When the point defect V_Ba[0] (20-fold site) in barium rhodium boride Ba3Rh7B2 (C2/m) (36-atom host supercell) is calculated with r²SCAN, the density of states within about 0.4 eV of the Fermi energy is 0.840 states/eV per atom.
We ran r²SCAN on W3Pd intermetallic (Pm-3n) and found that its density of states within about 0.4 eV of the Fermi energy is 0.878 states/eV per atom, its modulus of rigidity (Hill average) is 97.96 GPa, its polycrystalline Young's modulus (Hill) is 264.8 GPa, its elastic constant C11 is 574.9 GPa, its elastic constant C12 is 157.9 GPa and its elastic constant C44 is 55.87 GPa.
When the point defect Nb_W (7-fold site) in molybdenum tungsten oxide MoW2O8 (Amm2) (1/6 substitution) is calculated with HSE, the density of states within about 0.4 eV of the Fermi energy is 0.118 states/eV per atom.
When the point defect V_Ge[0] (site 4 of 5) in Ge9C (Cm) (30-atom host supercell) is calculated with GGA-PBEsol, the density of states within about 0.4 eV of the Fermi energy is 0.261 states/eV per atom.
When a neutral Ru-on-Ga antisite (5-fold site) in LaRuNiGa2 (P4/nmm) (30-atom cell) is calculated with optB88-vdW, the density of states within about 0.4 eV of the Fermi energy is 0.733 states/eV per atom.
We ran AM05 on TiAu2Sn intermetallic (P4/mmm) and found that its density of states within about 0.4 eV of the Fermi energy is 0.694 states/eV per atom.
We ran r²SCAN on the point defect V_Rh[0] in Ti5Rh3 intermetallic (Im-3m) (32-atom host supercell) and found that its density of states within about 0.4 eV of the Fermi energy is 1.040 states/eV per atom.
We ran r²SCAN on the point defect N_O in AuBiOS (Cmme) (doped with 25% nitrogen) and found that its density of states within about 0.4 eV of the Fermi energy is 0.207 states/eV per atom.
We ran LDA on LiTiAlGa intermetallic (Pmm2) and found that its density of states within about 0.4 eV of the Fermi energy is 0.422 states/eV per atom.
When C15 ZrCr2 (Fd-3m) is calculated with LAK, the density of states within about 0.4 eV of the Fermi energy is 0.770 states/eV per atom.
When the point defect N_i[0] in scandium zirconium gallium nitride Sc2ZrGaN (P4/mmm) (40-atom host supercell) is calculated with r²SCAN, the density of states within about 0.4 eV of the Fermi energy is 0.471 states/eV per atom.
We ran GGA-PBEsol on MgY3Rh8 intermetallic (Cm) and found that its density of states within about 0.4 eV of the Fermi energy is 0.788 states/eV per atom.